Computed values

crystal  symmetry  case  theory  remark  result
non-crystalline InGaZnO4  -  one H2O molecule, deepest energy well in a single cell, centered 2.01 Å from the closest atom of the undisturbed matrix, with a closest contact of 1.46 Å between H and O  r2SCAN+rVV10  not checked against measurements; a learned potential made the glass; for the intact gas, which may also react with the glass  ΔE_sol (free gas → dissolved state, negative if exothermic) -0.42 eV; zero-point correction to the dissolution energy 0.12 eV
Al3Ni  Pnma, no. 62  Ni_Al defect, Wyckoff position 4c (Al)  RPBE + dilute-defect thermodynamics  not checked against measurements  low-T effective defect formation energy, E_f^eff, for the on-stoichiometry crystal 1.29 eV